{"formula": "rhombohedral Ti₂SnN", "sg": "R3̄m", "xc": "r²SCAN", "density [g/cm³]": 6.463, "mean distance to the nearest neighbour [Å]": 2.317, "lattice constant a [Å]": 3.170, "lattice constant c [Å]": 20.23, "mean distance from the Sn site to its 12 nearest neighbours [Å]": 3.075}
{"formula": "orthorhombic LaCuGa", "sg": "Imm2", "xc": "r²SCAN", "density [g/cm³]": 7.027, "mean distance to the nearest neighbour [Å]": 2.768, "lattice constant a [Å]": 4.515, "lattice constant b [Å]": 7.444, "lattice constant c [Å]": 7.655, "mean distance from the Cu site to its 3 nearest neighbours [Å]": 2.612}
{"formula": "PtTiCuAl", "sg": "P42/mmc", "xc": "GGA-PBEsol", "density [g/cm³]": 9.928, "mean distance to the nearest neighbour [Å]": 2.635, "lattice constant a [Å]": 4.124, "lattice constant c [Å]": 6.559, "mean distance from the Ti site to its 12 nearest neighbours [Å]": 2.728}
{"formula": "ZrCdNAs", "sg": "R-3m", "xc": "GGA-PBEsol", "density [g/cm³]": 7.022, "mean distance to the nearest neighbour [Å]": 2.330, "lattice constant a [Å]": 3.852, "lattice constant c [Å]": 32.30, "mean distance from the Zr site to its 4 nearest neighbours [Å]": 2.207}
{"formula": "tetragonal Ta₂CrFe", "sg": "P4/mmm", "xc": "r²SCAN", "density [g/cm³]": 13.49, "mean distance to the nearest neighbour [Å]": 2.657, "lattice constant a [Å]": 3.073, "mean distance from the Fe site to its 8 nearest neighbours [Å]": 2.656}
{"formula": "LuAl", "sg": "Pm-3m", "case": "+0.8% uniaxial strain along [001]", "xc": "r²SCAN", "density [g/cm³]": 7.860, "mean distance to the nearest neighbour [Å]": 3.026, "shortest distance from Al to its first shell of neighbours [Å]": 3.026, "longest distance from Al to its first shell of neighbours [Å]": 3.026, "mean transverse strain [%]": -0.321}
{"formula": "trigonal Cd₂HgSe₃", "sg": "P3m1", "xc": "r²SCAN", "density [g/cm³]": 6.303, "mean distance to the nearest neighbour [Å]": 2.660, "lattice constant a [Å]": 4.352, "lattice constant c [Å]": 10.64, "mean distance from the Se site to its 4 nearest neighbours [Å]": 2.663}
{"formula": "orthorhombic titanium dioxide", "sg": "Ibam", "xc": "GGA-PBEsol", "remark": "doubtful", "density [g/cm³]": 2.266, "lattice constant a [Å]": 5.681, "lattice constant b [Å]": 12.27, "measured": "TiO2 (orthorhombic): density = 4170 kg/m³, or 4.17 g/cm³ (293 K)"}
{"formula": "monoclinic GaAl₂N₂As", "sg": "Cm", "xc": "r²SCAN", "density [g/cm³]": 4.510, "mean distance to the nearest neighbour [Å]": 1.998, "lattice constant a [Å]": 11.25, "lattice constant b [Å]": 3.403, "lattice constant c [Å]": 4.787, "β of the conventional cell [°]": 114.4}
{"formula": "tetragonal KIn₄I₅", "sg": "I4/m", "xc": "r²SCAN", "density [g/cm³]": 4.376, "mean distance to the nearest neighbour [Å]": 3.484, "lattice constant a [Å]": 11.08, "lattice constant c [Å]": 7.005, "mean distance from the K site to its 6 nearest neighbours [Å]": 3.511}
{"formula": "monoclinic Na₂AcYTe₄", "sg": "P2/m", "xc": "r²SCAN", "density [g/cm³]": 5.242, "mean distance to the nearest neighbour [Å]": 3.195, "lattice constant a [Å]": 7.976, "lattice constant b [Å]": 4.599, "lattice constant c [Å]": 7.988, "β of the conventional cell [°]": 109.4}
{"formula": "HfCoZnIn", "sg": "Imm2", "xc": "r²SCAN", "density [g/cm³]": 10.93, "mean distance to the nearest neighbour [Å]": 2.741, "mean distance from Hf to its 8 nearest neighbours [Å]": 2.741}
{"formula": "trigonal Ti₃SSe₃Te₂", "sg": "P3m1", "xc": "r2SCAN+D3(BJ)", "density [g/cm³]": 5.300, "mean distance to the nearest neighbour [Å]": 2.561, "lattice constant a [Å]": 3.579, "lattice constant c [Å]": 18.86, "mean distance from the Ti site to its 6 nearest neighbours [Å]": 2.598}
{"formula": "rhombohedral Ga₇P₄Sb₃", "sg": "R3m", "xc": "r²SCAN", "density [g/cm³]": 4.872, "mean distance to the nearest neighbour [Å]": 2.421, "lattice constant a [Å]": 4.062, "lattice constant c [Å]": 69.91, "mean distance from the Sb site to its 4 nearest neighbours [Å]": 2.581}
{"formula": "hexagonal MgPt₂", "sg": "P6̄2m", "xc": "r²SCAN", "density [g/cm³]": 14.87, "mean distance to the nearest neighbour [Å]": 2.783, "lattice constant a [Å]": 4.859, "lattice constant c [Å]": 4.528, "mean distance from the Pt site to its 12 nearest neighbours [Å]": 2.795}
{"formula": "tetragonal Y₂Si", "sg": "I4/mcm", "xc": "r²SCAN", "density [g/cm³]": 4.425, "mean distance to the nearest neighbour [Å]": 3.040, "lattice constant a [Å]": 7.094, "lattice constant c [Å]": 6.142, "mean distance from the Si site to its 10 nearest neighbours [Å]": 3.046}
{"formula": "Ba2Ca4Sr3Mg3", "sg": "C2/m", "xc": "r²SCAN", "density [g/cm³]": 2.439, "mean distance to the nearest neighbour [Å]": 3.636, "lattice constant a [Å]": 17.67, "lattice constant b [Å]": 5.869, "lattice constant c [Å]": 10.12, "β of the conventional cell [°]": 90.55}
{"formula": "cubic Rb₃TeF", "sg": "Pm3̄m", "case": "biaxially strained by +1% in the (001) plane", "xc": "HSE", "density [g/cm³]": 3.849, "mean distance to the nearest neighbour [Å]": 3.014, "shortest distance from Te to its first shell of neighbours [Å]": 3.937, "longest distance from Te to its first shell of neighbours [Å]": 3.966, "strain normal to the (001) plane [%]": -0.483}
{"formula": "orthorhombic Y₂ZnAl", "sg": "Imm2", "xc": "r²SCAN", "density [g/cm³]": 4.849, "mean distance to the nearest neighbour [Å]": 2.835, "lattice constant a [Å]": 3.615, "lattice constant b [Å]": 4.875, "lattice constant c [Å]": 10.50, "shortest distance from Zn to another atom [Å]": 2.590}
{"formula": "BaIr2Co", "sg": "R3m", "xc": "r²SCAN", "density [g/cm³]": 10.51, "mean distance to the nearest neighbour [Å]": 2.652, "lattice constant a [Å]": 4.348, "lattice constant c [Å]": 16.81, "mean distance from the Co site to its 6 nearest neighbours [Å]": 2.544}
{"formula": "tetragonal Hg₄Ag₃", "sg": "I4/mmm", "xc": "r²SCAN", "density [g/cm³]": 13.00, "mean distance to the nearest neighbour [Å]": 2.979, "lattice constant a [Å]": 3.078, "lattice constant c [Å]": 30.36, "mean distance from the Hg site to its 12 nearest neighbours [Å]": 3.128}
{"formula": "orthorhombic CaAuLi", "sg": "Imm2", "xc": "r²SCAN", "density [g/cm³]": 6.168, "mean distance to the nearest neighbour [Å]": 2.802, "lattice constant a [Å]": 4.502, "lattice constant b [Å]": 7.514, "lattice constant c [Å]": 7.766, "mean distance from the Li site to its 10 nearest neighbours [Å]": 3.035}
{"formula": "CaRhGa", "sg": "P4/nmm", "xc": "GGA-PBEsol", "density [g/cm³]": 5.717, "mean distance to the nearest neighbour [Å]": 2.660, "lattice constant a [Å]": 4.277, "lattice constant c [Å]": 6.754, "mean distance from the Ca site to its 9 nearest neighbours [Å]": 3.097}
{"formula": "PtCuAl2", "sg": "Fm-3m", "xc": "r²SCAN", "density [g/cm³]": 9.489, "mean distance to the nearest neighbour [Å]": 2.609, "lattice constant a [Å]": 6.026, "mean distance from the Cu site to its 8 nearest neighbours [Å]": 2.609}